DFT results

Sn2CGe [No. 42]
functional: r2SCAN
density of states within about 0.2 eV of the Fermi level: 0.282 states/eV per atom
mean Fermi velocity: 8.180 10⁵ m/s

AlPd2 [No. 139], at the lattice parameters of AlAu2
functional: MS-PBEl
density of states within about 0.2 eV of the Fermi level: 0.433 states/eV per atom
mean Fermi velocity: 7.040 10⁵ m/s